- the third transition state in the aqueous cleavage of the Si-N bond of SiH(NH2)2-NHSiH3 (a cluster model of hydrogen-rich nitride or polysilazane) by water (helped by H3PO4), 3 further explicit waters, etchant at 1 mol/L, associative path; at this point: Si-O forms: B3LYP-D4/C-PCM Si-N bond distance (bond to the leaving group) 1.767 Å, abs(ν_imag) 80 1/cm, length of the forming Si–O bond 2.524 Å, attack angle relative to the bond to the leaving group 176 deg
- Ca-doped monoclinic Hf0.5Zr0.5O2 (P21/c) with Ca on 6.25% of cation sites and charge-compensating vacancies on 3.12% of O sites, -2% biaxial strain relative to the polar phase's (001) plane, lowest-energy orientation for this phase, one Hf15Zr15Ca2O62 SQS cell: r²SCAN+rVV10 effective coordination number around O 3.3, average bond distance of O to its bonded neighbors 2.114 Å
- RhSi (space group Pnma), 0.2 at.% excess Rh: RPBE + dilute-defect thermodynamics (remark: the same calculation in r2SCAN missed its lab check on diffusion in compounds) effective activation energy for Si vacancy-mediated diffusion along the a axis at 300 °C (formation + migration) 2.03 eV
- dried amorphous SiO2 surface with strained, exposed Si and a free OH density of 1.4 nm⁻², C atom (bonded to 3 H and C; C-C 1.47 Å) of intact adsorbed acetone, areal coverage of 0.69 per square nanometer: r²SCAN on r²SCAN+rVV10 geometries (remark: one small patch, and a learned potential made the glass; the surface is metastable, as it has a lower form; at best metastable, as a reacted form is lower) net Bader charge of the carbon atom in the ground state -0.02 e, Bader charge of C with the core hole (hole charge included) -1.15 e, increase in the adsorbate's Bader electron population with the core hole (an overestimate of the charge transfer) 0.10